When InLiP (P6₃/mmc) (bands: r2scan, direction: fastest, kelvin: 300, field: 100, length: 50) is calculated with Monte Carlo on r2SCAN's valleys (remark: with couplings borrowed from higher states), the maximum drift velocity of electrons is 0.93 10⁷ cm/s, the field at which electrons reach 90% of their maximum velocity is 32 kV/cm, the fall of the electrons' velocity between the field of its maximum and twice that field is 10 %, the drift velocity of electrons at 100 kV/cm is 0.86 10⁷ cm/s, the mean energy of electrons at 100 kV/cm is 0.132 eV and the mean velocity of electrons over their first 50 nm at 100 kV/cm is 0.95 10⁷ cm/s.
When SnInAgSe₄ (I4̄) (bands: hse06, direction: fastest, kelvin: 300, field: 100, length: 50) is calculated with ensemble Monte Carlo (on r2SCAN's valleys corrected by HSE06), the maximum drift velocity of electrons is 1.35 10⁷ cm/s, the field at which electrons reach 90% of their maximum velocity is 14 kV/cm, the field at the electrons' peak velocity is 19 kV/cm, the fall of the electrons' velocity between the field of its maximum and twice that field is 26 %, the drift velocity of electrons at 100 kV/cm is 0.62 10⁷ cm/s and the mean energy of electrons at 100 kV/cm is 0.655 eV.
When ZnBe₅As₂Se₃ (I4̄m2) (bands: hse06, direction: fastest, kelvin: 300, field: 100, length: 50) is calculated with ensemble Monte Carlo (on r2SCAN's valleys corrected by HSE06) (remark: with couplings borrowed from higher states, still rising where the simulation ends), the maximum drift velocity of electrons is 0.44 10⁷ cm/s.
We ran ensemble Monte Carlo (on r2SCAN's valleys corrected by HSE06) on In₅AsSe₆ (C2) (bands: hse06, direction: fastest, kelvin: 300, field: 20, length: 50) and found that its maximum drift velocity of electrons is 1.50 10⁷ cm/s, its field at which electrons reach 90% of their maximum velocity is 18 kV/cm, its field at the electrons' peak velocity is 23 kV/cm, its fall of the electrons' velocity between the field of its maximum and twice that field is 34 %, its drift velocity of electrons at 20 kV/cm is 1.46 10⁷ cm/s and its mean energy of electrons at 20 kV/cm is 0.234 eV.